Compound & Symmetry & System & Functional & Result \\
\hline
LaBi$_{2}$FeO$_{6}$ & R3 & at 20 GPa & HSE06 & largest atomic spin magnetic moment 4.148 Bohr magnetons \\
CsFeS$_{2}$ & Immm & under uniaxial strain of +1.5% in the [010] direction & r²SCAN & largest atomic spin magnetic moment 3.272 Bohr magnetons; E$_{strain}$ 0.762 meV atom⁻¹; σ (uniaxial, tension positive) 0.527 GPa \\
Sr$_{2}$CaMn$_{4}$O$_{8}$ & Cmmm & - & r²SCAN & largest atomic spin magnetic moment 3.960 Bohr magnetons \\
Li2MnV3O8 & P31c & - & r²SCAN & largest atomic spin magnetic moment 4.420 Bohr magnetons \\
Gd$_{2}$LaNi$_{9}$ & R$\bar{3}$m & - & PBE+U & largest atomic spin magnetic moment 6.950 Bohr magnetons \\
La3Fe2NiZn & Amm2 & - & PBE & largest atomic spin magnetic moment 1.990 Bohr magnetons \\
Zr$_{4}$Mn$_{2}$C & Fd$\bar{3}$m & - & PBE & largest atomic spin magnetic moment 2.380 Bohr magnetons \\
NiV2P2O10 & P21/c & - & PBE+U & largest atomic spin magnetic moment 1.800 Bohr magnetons \\
Na2MnCl4 & Pbam & - & HSE06 & largest atomic spin magnetic moment 4.575 Bohr magnetons \\
CoV$_{3}$O$_{7}$ & R$\bar{3}$ & - & PBE+U & largest atomic spin magnetic moment 2.670 Bohr magnetons \\
Cr$_{21}$Fe$_{2}$C$_{6}$ & Fm$\bar{3}$m & - & PBE & largest atomic spin magnetic moment 1.780 Bohr magnetons \\
KMnTiF$_{7}$ & Cmcm & - & PBE+U & largest atomic spin magnetic moment 4.670 Bohr magnetons \\